First-principles data

* RbNaCdF6 (P312), +3% shear strain between [11-20] and [0001]: CHGNet 0.3.0 (machine-learned potential) (remark: without LO-TO splitting) maximum zone-center phonon frequency (no LO-TO splitting) 323 cm⁻¹
* In5NP4 (R3m), uniaxially strained by -3% along [0001]: DFT (PBEsol) (remark: without LO-TO splitting) maximum zone-center phonon frequency (no LO-TO splitting) 505 cm⁻¹
* InGaTe (P3m1): DFT-LDA (remark: without LO-TO splitting) maximum zone-center phonon frequency (no LO-TO splitting) 139 cm⁻¹
* SrNiF6 (R-3m), pressure: 4 GPa: r2SCAN meta-GGA (remark: without LO-TO splitting) maximum zone-center phonon frequency (no LO-TO splitting) 656 cm⁻¹
* In2Ga3NAs4 (R3m): DFT (PBEsol) (remark: without LO-TO splitting) maximum zone-center phonon frequency (no LO-TO splitting) 564 cm⁻¹
* Na2RuBr6 (Fm-3m): DFT (PBEsol) (remark: without LO-TO splitting) maximum zone-center phonon frequency (no LO-TO splitting) 254 cm⁻¹
* L12 ZrIr3 (Pm-3m): HSE06 hybrid DFT (remark: without LO-TO splitting) maximum zone-center phonon frequency (no LO-TO splitting) 209 cm⁻¹
* Pt6AlGe (I-42m): MACE-MPA-0 (machine-learned potential) (remark: without LO-TO splitting) maximum zone-center phonon frequency (no LO-TO splitting) 308 cm⁻¹
* Al4AuCu (I422), at the lattice parameters of Mg4AuCu: PET-MAD-S 1.6 (machine-learned potential) (remark: without LO-TO splitting) maximum zone-center phonon frequency (no LO-TO splitting) 213 cm⁻¹
* In2GaAsP2 (Imm2): DFT (PBEsol) (remark: without LO-TO splitting) maximum zone-center phonon frequency (no LO-TO splitting) 352 cm⁻¹
* CdAt2 (R-3m), pressure: 0.5 GPa: PET-MAD-S 1.6+D3(BJ) (machine-learned potential) (remark: without LO-TO splitting) maximum zone-center phonon frequency (no LO-TO splitting) 124 cm⁻¹
* BaMg2P2 (I4/mmm): r2SCAN meta-GGA (remark: without LO-TO splitting) maximum zone-center phonon frequency (no LO-TO splitting) 354 cm⁻¹
* CsNa2YCl6 (R3): DFT (PBEsol) (remark: without LO-TO splitting) maximum zone-center phonon frequency (no LO-TO splitting) 265 cm⁻¹
* Rh2PtIn (P4/mmm): r2SCAN meta-GGA (remark: without LO-TO splitting) maximum zone-center phonon frequency (no LO-TO splitting) 218 cm⁻¹
* Al3BP3Sb (P3m1): HSE06 hybrid DFT (remark: without LO-TO splitting) maximum zone-center phonon frequency (no LO-TO splitting) 590 cm⁻¹
* Be2Cd4SeTe5 (P3m1): r2SCAN meta-GGA (remark: without LO-TO splitting) maximum zone-center phonon frequency (no LO-TO splitting) 515 cm⁻¹
* HfZrRh2As2 (P-4m2): DFT (PBEsol) (remark: without LO-TO splitting) maximum zone-center phonon frequency (no LO-TO splitting) 237 cm⁻¹
* Mo6IrCu (Pm-3): DFT (PBEsol) (remark: without LO-TO splitting) maximum zone-center phonon frequency (no LO-TO splitting) 279 cm⁻¹
* Mg2Hg3Zn3S8 (P3m1): DFT (PBEsol) (remark: without LO-TO splitting) maximum zone-center phonon frequency (no LO-TO splitting) 389 cm⁻¹
* alpha-SnO, under uniaxial strain of -3% in the [110] direction, other dimensions fixed: rVV10 (remark: without LO-TO splitting) maximum zone-center phonon frequency (no LO-TO splitting) 480 cm⁻¹
* Ni2Cd3 (P-3m1): HSE06 hybrid DFT (remark: without LO-TO splitting) maximum zone-center phonon frequency (no LO-TO splitting) 201 cm⁻¹
* Cs2Se (Fdd2): HSE06 hybrid DFT (remark: without LO-TO splitting) maximum zone-center phonon frequency (no LO-TO splitting) 98 cm⁻¹
* K2SrSnTe4 (I-42m): HSE06 hybrid DFT (remark: without LO-TO splitting) maximum zone-center phonon frequency (no LO-TO splitting) 184 cm⁻¹
* Ta2Al (P63/mmc): DFT (PBEsol) (remark: without LO-TO splitting) maximum zone-center phonon frequency (no LO-TO splitting) 357 cm⁻¹